Formula	Symmetry	System	Theory	Remark	Result
Zr2TiNbN4	P4mm	-	GGA-PBEsol	-	C33 577.1 GPa; C44 121.0 GPa; Poisson's ratio νH in the Hill approximation 0.257; longitudinal sound speed in the polycrystalline material 8.347 km s⁻¹; shear sound speed (polycrystalline) 4.777 km s⁻¹; Debye temperature from elastic constants 712.2 K
ZrPd2Si2(010) surface	Cmc21	11.2-Å-thick slab	HSE06	-	theoretical Eg 0.00 eV
In4P3As	P3m1	Sn substituting for In (site 4 of 8), 1 in 24	HSE06	doubtful: the k-mesh, or the interpolation on it, may be too coarse	total spin moment per cell 0.000 Bohr magnetons; largest local magnetic moment (spin contribution) 0.000 Bohr magnetons
Sn2PtSe2S4	Cm	-	vdW-DF-cx	doubtful: it includes the strain energy of another functional's geometry	formation energy -0.47 eV atom⁻¹
Ca5MgTeS5	Cm	-	SevenNet-l3i5 (machine-learned potential)	-	formation energy -1.89 eV atom⁻¹
Mg2Ga2S2Se3	P-3m1	two-dimensional (2D) nanosheet, 1 ML	LDA	-	conduction band minimum below the vacuum level 4.31 eV
Ag2Mo2O7	P-1	Mn substituting for Ag (5-fold site), 1 in 8	r²SCAN	doubtful: the moment doesn't fit the electron count, so bands are partly filled on this k-mesh	total spin moment per cell 4.667 Bohr magnetons; largest local magnetic moment (spin contribution) 4.185 Bohr magnetons
Mg4MoW3N8	Imm2	-	SevenNet-0 (machine-learned potential)	-	shear sound speed (polycrystalline) 2.503 km s⁻¹; Debye temperature from elastic constants 392.7 K
VCrB2	Amm2	W replacing vanadium, substituted fraction x = 1/7	optB86b-vdW	-	DOS within ~0.4 eV of EF 0.556 states/eV per atom
Ca4Cu3Zn	Pmm2	neutral Cu interstitial, 32 atoms/cell	r²SCAN	-	largest host-atom relaxation distance 0.418 Å
Ni3PtPd8Tl4	I4/mmm	-	r²SCAN	-	density 13.23 g/cm^3; ⟨dNN⟩ 2.760 Å; a-axis lattice constant 8.104 Å; cell length c 7.795 Å; average distance between Pt and its 12 nearest neighbours 2.863 Å; average distance between Ni and its 12 nearest neighbours 2.818 Å
Ga2Al2N3P	Cmm2	-	PET-OMAD-S (machine-learned potential)	-	volume 13.0 Å³/atom
CaRhCoP2	I-4m2	-	HSE06	-	total magnetic moment per atom 0.24 μ_B/atom
double perovskite MgLa2GeO6	-	Sb replacing Mg, substituted fraction x = 1/7	r²SCAN	-	a-axis lattice constant 5.614 Å; cell length c 13.28 Å; mean dopant–neighbour distance over the 6 closest atoms 2.285 Å; atomic volume change ΔΩ/Ω0 2.977 %
α-cristobalite GeO2(001) surface	P41212	5.4-Å-thick slab	GGA-PBEsol	-	surface energy 1.57 J m⁻²
Ag2Au2Sn	Cm	-	HSE06	-	bulk modulus 92 GPa
inverse Heusler Mn2CoGe	-	Sb replacing Ge, substituted fraction x = 1/8	r²SCAN	doubtful: the run may have ended in a false, metastable or unconverged electronic or spin state	DOS within ~0.4 eV of EF 0.624 states/eV per atom; electron spin polarization in an energy window around EF -19.59 %; total spin moment per cell 38.23 Bohr magnetons; largest local magnetic moment (spin contribution) 3.702 Bohr magnetons
Hf6FeSn2	P-62m	-	r²SCAN	-	DOS within ~0.4 eV of EF 0.794 states/eV per atom
PtAg(10-11) surface	R-3m	7.2-Å-thick slab	HSEsol	-	DOS within ~0.2 eV of EF 0.645 states/eV per atom
Mg2PtSn	P63/mmc	(0001) surface, 12.6 Å film	HSE06	-	theoretical Eg 0.00 eV
Rb2PuO2Cl4	C2/m	-	mTASK	-	largest local magnetic moment (spin contribution) 2.609 Bohr magnetons
Fe2Al3Si	Fd-3m	Ga replacing Si, substituted fraction x = 1/4	AM05	doubtful: it includes the strain energy of another functional's geometry	ΔE_sub 1.12 eV
FeCo4Ni	P3m1	-	MEAM (force field)	without LO-TO splitting	highest Γ-point phonon frequency 300 1/cm
Ti2Ni3(001) surface	Cmcm	6.4-Å-thick slab	r²SCAN	-	⟨dNN⟩ 2.405 Å; distance between the top and bottom atomic planes of the slab 4.356 Å; closest atom–atom distance 2.349 Å